Calculated properties

formula  symmetry  system  method  volume per atom [Å3/atom]
hafnium zirconium vanadium telluride (HfZrVTe₆)  Cm  spins ferromagnetic  r2SCAN+D3(BJ)  29.1
HfCoAl₅ intermetallic  P4/mmm  -  r²SCAN  15.7
Ag₄Cd₂SnGeS₈  Pm  at 3 GPa  PBEsol  22.0
Zn7HgSe7Te  P3m1  -2% uniaxial strain along [0001]  HSE06  24.4
Ta2IrGe2  P4/mbm  -  MACE-MPA-0 (machine-learned potential)  16.2
SrTl₂Se₂O₈  R-3m  -  PBEsol  16.1
LiAg₂PCl₆  R3  -  r2SCAN+D3(BJ)  31.4
Cu2CrSiSe4  I-42m  -  PET-OMat-S (machine-learned potential)  21.9